Calculated properties

Ti4InSbN2 in P-6m2; DFT-r2SCAN; V/N 14.5 Å3/atom
BaRhPtIn2 in P4/nmm; DFT-PBEsol; V/N 23.3 Å3/atom
LaZn2In in Pmma; r2SCAN+SOC; V/N 22.3 Å3/atom
HfTi3V6Mo4 in Cm; DFT-PBEsol; V/N 14.7 Å3/atom